DFT results

HSE run on 4H-SiC (space group P63mc, #186), F incorporated on the C sublattice neighboring Al incorporated on the Si sublattice (FC–AlSi), in its lowest form at each charge (remark: not checked against measurements) finished: transition level above the valence band top at a hydrostatic volume change of -1.5% (+2/0) = 1.468 eV, transition level above the valence band top at a hydrostatic volume change of +1.5% (+2/0) = 1.461 eV, transition level above the valence band top at -2% biaxial strain in the (001) plane (+2/0) = 1.279 eV, transition level above the valence band top at +2% biaxial strain in the (001) plane (+2/0) = 1.437 eV, transition level above the valence band top at -1% strain under uniaxial stress along [100] in the most favourable orientation (+2/0) = 1.342 eV, transition level above the valence band top at +1% strain under uniaxial stress along [100] in the most favourable orientation (+2/0) = 1.434 eV
HSE run on wurtzite GaN (space group P63mc, #186), vacancy on the Ga sublattice neighboring B incorporated on the Ga sublattice (VGa–BGa), in its lowest form at each charge (remark: not checked against measurements) finished: transition level above the valence band top at a hydrostatic volume change of -1.5% (-1/-2) = 1.894 eV, transition level above the valence band top at a hydrostatic volume change of +1.5% (-1/-2) = 1.872 eV, transition level above the valence band top at -2% biaxial strain in the (001) plane (-1/-2) = 1.870 eV, transition level above the valence band top at +2% biaxial strain in the (001) plane (-1/-2) = 1.750 eV, transition level above the valence band top at -1% strain under uniaxial stress along [100] in the most favourable orientation (-1/-2) = 1.848 eV, transition level above the valence band top at +1% strain under uniaxial stress along [100] in the most favourable orientation (-1/-2) = 1.856 eV
HSE run on cubic Y2O3 (space group Ia-3), Al on Y's site next to F on O's site, in its lowest form at each charge (remark: the supercell may bias an open shell's anisotropy; its two charges lie on unlike sites or axes; not checked against measurements) finished: transition level above the valence band top at a hydrostatic volume change of -1.5% (0/-1) = 5.269 eV, transition level above the valence band top at -2% biaxial strain in the (001) plane in the most favourable orientation (0/-1) = 5.270 eV, transition level above the valence band top at -1% strain under uniaxial stress along [110] in the most favourable orientation (0/-1) = 5.090 eV, transition level above the valence band top at +1% strain under uniaxial stress along [110] in the most favourable orientation (0/-1) = 5.004 eV
HSE run on sapphire (Al2O3), La incorporated on the Al sublattice neighboring F incorporated on the O sublattice (LaAl–FO), in its lowest form at each charge (remark: its two charges lie on unlike sites or axes; not checked against measurements) finished: transition level above the valence band top at a hydrostatic volume change of -1.5% (+1/-1) = 7.004 eV, transition level above the valence band top at a hydrostatic volume change of +1.5% (+1/-1) = 6.939 eV, transition level above the valence band top at +2% biaxial strain in the (001) plane (+1/-1) = 6.626 eV, transition level above the valence band top at -1% strain under uniaxial stress along [100] in the most favourable orientation (+1/-1) = 6.978 eV, transition level above the valence band top at +1% strain under uniaxial stress along [100] in the most favourable orientation (+1/-1) = 6.916 eV